Simulation summary

Crystal & System & Theory & Remark & Rigid separation energy of neutral GeBr from the surface (no atoms relaxed) [eV] \\
\hline
initially bare Ge(100), with buckled dimers (p(2×2)), then modified (added Br: 6.3 per nm²) & recoil ejection of GeBr from the surface, kick along the outward normal to the group GeBr as a whole, which has 3 Ge-Ge bonds to the surface and whose Ge lies 2.18 Å below the highest atom, 1.28 nm² cell at 0 K & r2SCAN+rVV10 on r2SCAN geometries & the same calculation in r2SCAN missed its lab check on differences between elements' cohesive energies & 5.10 \\